LAK on r2SCAN geometries predicts that an O atom (bonded to 1 In, 1 Ga and 1 Zn at 1.83 to 2.06 Å) in low-density a-InGaZnO₄ (ρ = 4.75 g/cm³) (sample 1, generated by quenching, no defect introduced) (remark: such values missed their lab check; a learned potential made the glass) has a nuclear quadrupole coupling constant C_Q of ¹⁷O of 4.54 MHz.